Calculated properties

aqueous [Sn(HO2)2(OH)4]²⁻, octahedral, singlet, ligand bound by 2 O, protonated at O ×2; ligand, in any protonation state: peroxide
functional: B3LYP-D4/C-PCM with 12 explicit outer waters
average distance between Sn and the ligand's coordinating O: 2.157 Å
mean Sn–O(hydroxo) distance: 2.064 Å
number of hydrogen bonds donated to outer-sphere water molecules: 3
number of solute–outer water hydrogen bonds with the solute as acceptor: 9

[Sn(NO3)(OH)3(H2O)2] species in an aqueous medium, octahedral, singlet, ligand bound by 1 O; ligand, in any protonation state: nitrate
functional: B3LYP-D4/C-PCM with 12 explicit outer waters
average distance between Sn and the ligand's coordinating O: 2.239 Å
mean Sn–O(hydroxo) distance: 2.028 Å
mean bond length ⟨Sn–O_w⟩: 2.150 Å
number of hydrogen bonds donated to outer-sphere water molecules: 6
number of solute–outer water hydrogen bonds with the solute as acceptor: 6